DFT results

Q: What does r²SCAN give for an O atom (bonded to 3 Ga at 1.85 to 1.89 Å) in low-density a-InGaZnO$_{4}$ model with ρ = 5.24 g·cm⁻³ (melt-quench model no. 8, without defects) (remark: such values missed their lab check; a learned potential made the glass)?
A: The quadrupole coupling C_Q of ¹⁷O is 5.75 MHz and the field-gradient asymmetry η is 0.08.

Task: estimate the HSE06 on r²SCAN geometries result for an O atom (bonded to 3 In and 1 Zn; 3.37 Å from the defect) at an O vacancy (charge +2; the missing O was bonded to 2 In and 1 Ga; nearest metals In at 2.4 Å, Ga at 2.6 Å, Ga at 2.8 Å, In at 3.0 Å and Ga at 3.2 Å) in amorphous multicomponent oxide with In, Ga and Zn cations in a mole ratio of 1:2:1 (remark: such values missed their lab check; a learned potential made the glass).
Answer: quadrupole coupling C_Q of ¹⁷O -3.91 MHz

Q: What does HSE06 on r²SCAN geometries give for an O atom (bonded to 3 In and 1 Zn; 3.55 Å from the defect) at an O vacancy (charge +2; the missing O was bonded to 2 In and 2 Ga; nearest metals Ga at 2.2 Å, In at 2.3 Å, In at 2.5 Å, Ga at 2.8 Å and Zn at 3.3 Å) in amorphous multicomponent oxide with In, Ga and Zn cations in a mole ratio of 4:1:1 (remark: such values missed their lab check; a learned potential made the glass; includes a lasting rearrangement of the glass)?
A: The quadrupole coupling C_Q of ¹⁷O is 3.31 MHz.

Q: What does LAK on r²SCAN geometries give for an O atom (bonded to 1 In and 2 Ga at 1.83 to 2.15 Å) in amorphous InGaO_x (In/Ga = 1/1) (melt-quench model no. 1, without defects) (remark: such values missed their lab check; a learned potential made the glass)?
A: The quadrupole coupling C_Q of ¹⁷O is 5.17 MHz.

Task: estimate the LAK on r²SCAN geometries result for an O atom (bonded to 1 In and 2 Ga at 1.87 to 2.17 Å) in amorphous InGaO_x (In/Ga = 2/1) (melt-quench model no. 2, without defects) (remark: such values missed their lab check; a learned potential made the glass; the sign means little, as η is near 1).
Answer: quadrupole coupling C_Q of ¹⁷O -4.26 MHz

Q: What does LAK on r²SCAN geometries give for an O atom (bonded to 1 In, 2 Ga and 1 Zn; 3.40 Å from the defect) at an O vacancy holding one H (charge +1; as H on metal; the missing O was bonded to 2 In, 1 Ga and 1 Zn; nearest metals Zn at 1.9 Å, In at 2.2 Å, Ga at 2.4 Å, In at 2.6 Å and Zn at 3.1 Å) in amorphous multicomponent oxide with In, Ga and Zn cations in a mole ratio of 2:1:2 (remark: such values missed their lab check; a learned potential made the glass)?
A: The quadrupole coupling C_Q of ¹⁷O is -3.20 MHz.

Q: What does r²SCAN give for an O atom (bonded to 2 Ga and 1 Zn; 2.69 Å from the defect) at interstitial H (charge -1; as H on metal; nearest metals Ga at 1.6 Å, Ga at 2.2 Å, Ga at 3.0 Å, Zn at 3.1 Å and Zn at 3.3 Å) in amorphous Ga-Zn oxide (Ga:Zn = 1:1) (remark: such values missed their lab check; a learned potential made the glass; usually not the lowest form at this charge)?
A: The quadrupole coupling C_Q of ¹⁷O is 5.08 MHz and the field-gradient asymmetry η is 0.35.

Q: What does LAK on r²SCAN geometries give for an O atom (bonded to 1 In, 1 Ga and 1 Zn; 3.04 Å from the defect) at interstitial H (charge +1; as a hydroxyl; nearest metals In at 2.5 Å, In at 2.6 Å, In at 2.7 Å, In at 2.7 Å and In at 3.0 Å) in amorphous multicomponent oxide with In, Ga and Zn cations in a mole ratio of 5:1:3 (remark: such values missed their lab check; a learned potential made the glass; the sign means little, as η is near 1)?
A: The quadrupole coupling C_Q of ¹⁷O is 3.18 MHz.

Q: What does HSE06 on r²SCAN geometries give for an O atom (bonded to 2 Ga and 1 Zn; 3.54 Å from the defect) at interstitial H (charge +1; as a hydroxyl; nearest metals Ga at 2.4 Å, Zn at 2.4 Å, Zn at 2.4 Å, Zn at 2.7 Å and Zn at 2.9 Å) in amorphous Ga-Zn oxide (Ga:Zn = 1:2) (remark: such values missed their lab check; a learned potential made the glass; includes a lasting rearrangement of the glass)?
A: The quadrupole coupling C_Q of ¹⁷O is 4.78 MHz.

Q: What does LAK on r²SCAN geometries give for an O atom (bonded to 4 Zn; 2.83 Å from the defect) at an O vacancy holding two H (charge 0; as two H on metals; the missing O was bonded to 1 In, 1 Ga and 2 Zn; nearest metals Ga at 1.8 Å, Zn at 1.8 Å, Zn at 2.5 Å, In at 2.9 Å and Zn at 3.5 Å) in amorphous multicomponent oxide with In, Ga and Zn cations in a mole ratio of 1:3:6 (remark: such values missed their lab check; a learned potential made the glass; includes a lasting rearrangement of the glass)?
A: The quadrupole coupling C_Q of ¹⁷O is 1.71 MHz.

Q: What does r²SCAN give for an O atom (bonded to 4 Zn at 1.94 to 2.01 Å) in amorphous In-Zn oxide (In:Zn = 1:5) (defect-free, quenched sample 1) (remark: such values missed their lab check; a learned potential made the glass)?
A: The quadrupole coupling C_Q of ¹⁷O is -1.75 MHz and the field-gradient asymmetry η is 0.37.

Q: What does LAK on r²SCAN geometries give for an O atom (bonded to 2 In, 1 Ga and 1 Zn; 2.76 Å from the defect) at interstitial H (charge -1; as a hydroxyl; nearest metals Zn at 2.5 Å, Ga at 2.9 Å, In at 2.9 Å, Ga at 2.9 Å and In at 3.0 Å) in amorphous In-Ga-Zn oxide (In:Ga:Zn = 3:1:2) (remark: such values missed their lab check; a learned potential made the glass; it may ionize in a larger cell; metals trap two of the electrons, and in HSE06 such forms are almost never as stable as charge +1)?
A: The quadrupole coupling C_Q of ¹⁷O is 3.06 MHz.

Q: What does r²SCAN give for an O atom (bonded to 1 In and 2 Ga; 2.89 Å from the defect) at interstitial H (charge +1; as a hydroxyl; nearest metals Ga at 2.4 Å, In at 2.7 Å, In at 2.8 Å, Ga at 2.9 Å and Zn at 3.0 Å) in amorphous In-Ga-Zn oxide (In:Ga:Zn = 2:1:1) (remark: such values missed their lab check; a learned potential made the glass)?
A: The quadrupole coupling C_Q of ¹⁷O is 4.37 MHz and the field-gradient asymmetry η is 0.56.

Q: What does HSE06 on r²SCAN geometries give for an O atom (bonded to 2 In and 2 Ga; 2.82 Å from the defect) at interstitial H (charge -1; as a hydroxyl; nearest metals Ga at 2.3 Å, In at 2.5 Å, In at 2.7 Å, In at 2.9 Å and Zn at 3.2 Å) in amorphous In-Ga-Zn oxide (In:Ga:Zn = 2:2:1) (remark: such values missed their lab check; a learned potential made the glass; metals trap two of the electrons, and in HSE06 such forms are almost never as stable as charge +1)?
A: The quadrupole coupling C_Q of ¹⁷O is -2.52 MHz.

Task: estimate the HSE06 on r²SCAN geometries result for an O atom (bonded to 2 In and 2 Zn; 3.17 Å from the defect) at interstitial H (charge -1; as a hydroxyl; nearest metals Zn at 2.6 Å, In at 2.7 Å, In at 2.8 Å, Zn at 2.9 Å and Zn at 2.9 Å) in amorphous InZnO_x (In/Zn = 1/3) (remark: such values missed their lab check; a learned potential made the glass; it may ionize in a larger cell; metals trap two of the electrons, and in HSE06 such forms are almost never as stable as charge +1).
Answer: quadrupole coupling C_Q of ¹⁷O -2.27 MHz

Q: What does LAK on r²SCAN geometries give for an O atom (bonded to 2 In and 2 Zn at 1.96 to 2.28 Å) in amorphous multicomponent oxide with In, Ga and Zn cations in a mole ratio of 1:1:2 (melt-quench model no. 5, without defects) (remark: such values missed their lab check; a learned potential made the glass)?
A: The quadrupole coupling C_Q of ¹⁷O is -1.92 MHz.

Q: What does HSE06 on r²SCAN geometries give for an O atom (bonded to 2 Ga and 2 Zn at 1.90 to 2.09 Å) in amorphous GaZnO_x (Ga/Zn = 2/1) (melt-quench model no. 1, without defects) (remark: such values missed their lab check; a learned potential made the glass)?
A: The quadrupole coupling C_Q of ¹⁷O is 3.09 MHz.

Q: What does r²SCAN give for an O atom (bonded to 2 In and 1 Ga at 1.85 to 2.14 Å) in amorphous InGaO_x (In/Ga = 3/1) (melt-quench model no. 2, without defects) (remark: such values missed their lab check; a learned potential made the glass)?
A: The quadrupole coupling C_Q of ¹⁷O is 3.76 MHz and the field-gradient asymmetry η is 0.57.

Q: What does r²SCAN give for an O atom (bonded to 1 In, 2 Ga and 1 Zn; to 2 Ga and 1 Zn without the defect; 3.12 Å from the defect) at an O vacancy (charge +2; the missing O was bonded to 2 Ga and 1 Zn; nearest metals Zn at 1.6 Å, Ga at 2.4 Å, Ga at 2.7 Å, Zn at 3.5 Å and Ga at 3.5 Å) in amorphous In-Ga-Zn oxide (In:Ga:Zn = 2:3:1) (remark: such values missed their lab check; a learned potential made the glass)?
A: The quadrupole coupling C_Q of ¹⁷O is 3.17 MHz and the field-gradient asymmetry η is 0.42.

Q: What does LAK on r²SCAN geometries give for an O atom (bonded to 3 Ga at 1.85 to 1.90 Å) (the lower in coupling of 2 such) in amorphous Ga$_{2}$O$_{3}$ (a-Ga$_{2}$O$_{3}$) (melt-quench model no. 3, without defects) (remark: such values missed their lab check; a learned potential made the glass)?
A: The quadrupole coupling C_Q of ¹⁷O is 4.21 MHz.

Task: estimate the r²SCAN with semicore states result for an O atom (bonded to 1 In and 2 Ga at 1.81 to 2.31 Å) in amorphous In-Ga-Zn oxide (In:Ga:Zn = 1:3:2) (defect-free, quenched sample 4) (remark: such values missed their lab check; a learned potential made the glass; the sign means little, as η is near 1).
Answer: quadrupole coupling C_Q of ¹⁷O -5.07 MHz

Task: estimate the r²SCAN result for an O atom (bonded to 1 In and 3 Zn; 3.33 Å from the defect) at interstitial H (charge -1; as a hydroxyl; nearest metals Zn at 2.3 Å, Zn at 2.5 Å, Zn at 2.7 Å, In at 2.7 Å and In at 2.8 Å) in amorphous multicomponent oxide with In, Ga and Zn cations in a mole ratio of 4:2:3 (remark: such values missed their lab check; a learned potential made the glass; it may ionize in a larger cell; metals trap two of the electrons, and in HSE06 such forms are almost never as stable as charge +1; the sign means little, as η is near 1).
Answer: quadrupole coupling C_Q of ¹⁷O 2.82 MHz and field-gradient asymmetry η 0.91

Q: What does LAK on r²SCAN geometries give for an O atom (neighbours In at 2.12 Å (which has 6 O), In at 2.13 Å (6 O), In at 2.14 Å (4 O); 2.59 Å from the defect) at interstitial H (charge -1; as H on metal; nearest metals In at 1.8 Å, Ga at 1.9 Å, In at 2.8 Å, In at 3.0 Å and In at 3.2 Å) in amorphous multicomponent oxide with In, Ga and Zn cations in a mole ratio of 3:1:1 (remark: such values missed their lab check; a learned potential made the glass; usually not the lowest form at this charge)?
A: The quadrupole coupling C_Q of ¹⁷O is 4.38 MHz and the field-gradient asymmetry η is 0.32.

Q: What does r²SCAN give for an O atom (bonded to 2 In, 1 Ga and 1 Zn; 3.63 Å from the defect) at an O vacancy (charge +2; the missing O was bonded to 2 In and 1 Ga; nearest metals Ga at 2.2 Å, In at 2.5 Å, In at 2.6 Å, Ga at 3.1 Å and In at 3.4 Å) in amorphous multicomponent oxide with In, Ga and Zn cations in a mole ratio of 1:4:1 (remark: such values missed their lab check; a learned potential made the glass)?
A: The quadrupole coupling C_Q of ¹⁷O is -3.33 MHz and the field-gradient asymmetry η is 0.46.

Task: estimate the HSE06 on r²SCAN geometries result for an O atom (bonded to 2 In and 1 Ga; 2.55 Å from the defect) at an O vacancy holding two H (charge 0; as two H on metals; the missing O was bonded to 1 In, 1 Ga and 2 Zn; nearest metals Ga at 1.9 Å, Zn at 2.1 Å, Zn at 2.1 Å, In at 2.4 Å and Zn at 3.3 Å) in amorphous multicomponent oxide with In, Ga and Zn cations in a mole ratio of 2:1:3 (remark: such values missed their lab check; a learned potential made the glass).
Answer: quadrupole coupling C_Q of ¹⁷O 5.15 MHz

Q: What does HSE06 on r²SCAN geometries give for an O atom (bonded to 3 In and 1 Zn at 1.96 to 2.56 Å) in amorphous InZnO_x (In/Zn = 2/1) (melt-quench model no. 2, without defects) (remark: such values missed their lab check; a learned potential made the glass)?
A: The quadrupole coupling C_Q of ¹⁷O is 2.47 MHz.

Q: What does HSE06 on r²SCAN geometries give for an O atom (bonded to 2 In and 2 Zn at 2.07 to 2.18 Å) in amorphous InZnO_x (In/Zn = 1/1) (melt-quench model no. 4, without defects) (remark: such values missed their lab check; a learned potential made the glass)?
A: The quadrupole coupling C_Q of ¹⁷O is -3.67 MHz.

Task: estimate the LAK on r²SCAN geometries result for an O atom (bonded to 3 In and 1 Zn; 3.43 Å from the defect) at an O vacancy (charge +2; the missing O was bonded to 2 In and 1 Ga; nearest metals In at 2.0 Å, In at 2.2 Å, Ga at 2.3 Å, In at 3.6 Å and Zn at 3.8 Å) in amorphous In-Ga-Zn oxide (In:Ga:Zn = 10:1:1) (remark: such values missed their lab check; a learned potential made the glass; includes a lasting rearrangement of the glass).
Answer: quadrupole coupling C_Q of ¹⁷O 4.29 MHz